(dimethylamino)trimethylsilane adsorbed on bare β-Mo2N(001) (1.44 nm² cell) was studied in r²SCAN+rVV10 (remark: r2SCAN+rVV10's magnetism here may be an artefact; the slab has a lower form), where its shortest distance from the molecule's N to the surface's Mo equals 2.40 Å, its elongation of the molecule's most stretched Si-N bond on adsorption equals 4 % and its net Bader charge of the adsorbed molecule equals -0.07 e.